Computed values

## uncovered (111) face of rhodium, surface Rh atom (bonded to 9 Rh, and to Ru of the adsorbate; level with the adsorbate-free surface's top heavy atom) beside intact adsorbed RuO4, coverage 1.01 per nm²
r2SCAN ΔSCF on r2SCAN+rVV10 geometries results
remark: its lab check passed, but had no case like this; partly dissociated, with a bond stretched by over 18%; at best metastable, as a reacted form is lower
EB(Rh 3d5/2) (EF = 0, calibrated to one experimental line): 307.08 eV
Rh 3d5/2 core-level shift with respect to the substrate line: -0.14 eV
Rh 3d5/2 CLS in the initial-state approximation, relative to the substrate peak: -0.34 eV
final-state term of ΔEB(Rh 3d5/2) relative to the substrate peak: 0.20 eV